DFT results

Q: What does HSE06 on r2SCAN+rVV10 geometries give for a vacuum-separated ZrO2 (100) slab containing 5 cation planes and constructed from the non-centrosymmetric orthorhombic structure (space group Pca2_1) (without surface passivation, polar axis along [001]) (remark: not checked against measurements; it may have no barrier to the lower form; only metastable)?
A: The surface energy σ (mean of both faces) is 1.36 J m⁻², the ΔE vs. bulk monoclinic (P21/c) is 500.2 meV per cation and the absolute vacuum-level difference between the two surfaces is 0.01 eV.